Simulation summary

| compound | case | functional | remark | W_Cu–V_Cu pair migration barrier along [-101] [eV] | W_Cu–V_Cu pair migration barrier along [1-21] [eV] |
|---|---|---|---|---|---|
| W diffusion along the coincidence interface of Cu(111) with β-Si3N4(0001) | matched at 9:1 surface cells, rotated by 0°, Si3N4 strained by -0.3% and -0.3% | RPBE | the same calculation in r2SCAN missed its lab check; an idealized interface | 1.35 | 1.35 |